DFT results

r²SCAN gives the hafnium tin oxide HfSnO4 (No. 38) a mean atomic volume of 12.3 Å³ per atom.

r²SCAN predicts that the calcium copper oxide CaCu2O4 (No. 122) has a mean atomic volume of 12.7 Å³ per atom.

r²SCAN gives In4B9N13 (P-6m2) a mean atomic volume of 11.7 Å³ per atom.

r²SCAN predicts that Cu3Pt3Ru4Ir2O24 (No. 65) has a mean atomic volume of 10.5 Å³ per atom.